DFT results

Calculations on Ti2Te3 (R-3) with DFT (r2SCAN) yield an electronic density of states near the Fermi level (within about 0.2 eV) of 0.694 states/eV per atom.